Calculated properties

ordered Ba0.5Ca0.5Mo0.5W0.5O4 in I-4; PBEsol0 (remark: doubtful: it includes the strain energy of another functional's geometry); mixing energy relative to BaCaW2O8 and BaCaMo2O8 in the I-4 structure -1.501 meV/atom